Simulation summary

## GaN, point defect Cr_Ga, neutral charge state, spin magnetic moment 3 μ_B
HSE results
remark: from a small supercell, whose images affect the defect strongly; the force constants are rough
minimum principal value of the onsite force-constant tensor Φ_ii of the chromium atom: 16.2 eV/Å²
on-site force constant of Cr along the intermediate principal axis: 17.2 eV/Å²
maximum principal value of the onsite force-constant tensor Φ_ii of the chromium atom: 20.9 eV/Å²